Calculated properties

formula; symmetry; functional; plasma energy of the free electrons [eV]
Cu2NiSn; F-43m; r2SCAN+rVV10, from the optical spectrum; 7.66